When Ga0.75Al0.25As (alloy, F-43m) is measured, the band gap is 1.81 eV (film, 300 K, direct, reflectivity). With r2SCAN, we obtain for Ga₃AlAs₄ [No. 121] a theoretical band gap of 1.34 eV.
With r2SCAN+rVV10, we obtain for MgGeO2(OH)2 [P21] a theoretical band gap of 4.27 eV.
Calculations on BaMnCuAsTe [P4/nmm] with HSE06 yield a theoretical band gap of 1.06 eV.
Calculations on tripotassium hexafluoroaluminate [No. 225] with HSE06 yield a theoretical band gap of 8.71 eV.
Calculations on Cu₂O(SeO₄) [No. 15] with r2SCAN yield a theoretical band gap of 0.89 eV.
With r2SCAN, we obtain for NiGe₆ [No. 164] (non-spin-polarized) a theoretical band gap of 0.00 eV.
With PBEsol, we obtain for Sc₂MgFeRh₂ [No. 164] a theoretical band gap of 0.00 eV.
Calculations on TiCo₂Pt [No. 225] with r2SCAN yield a theoretical band gap of 0.00 eV.
With r2SCAN+rVV10, we obtain for Cu(SO₂)₄(AsF₆)₂ [No. 14] a theoretical band gap of 1.53 eV.
Calculations on Ta₄SnAs₅ [No. 12] with r2SCAN+rVV10 yield a theoretical band gap of 0.00 eV.
Calculations on Cu₂MoO₅ [No. 12] with HSE06 yield a theoretical band gap of 3.07 eV.
With r2SCAN, we obtain for PtTi₂O₆ [No. 14] a theoretical band gap of 1.00 eV.
Calculations on Sr₃PbPoTe₃ [No. 221] with HSE06 yield a theoretical band gap of 1.86 eV.
With r2SCAN, we obtain for LiMnGa₂O₄(OH)₆ [No. 157] a theoretical band gap of 2.41 eV.
Calculations on Nb₁₀C₇ [No. 12] with r2SCAN yield a theoretical band gap of 0.00 eV.
With HSE06, we obtain for Li₅AsH₂ [No. 65] a theoretical band gap of 0.94 eV.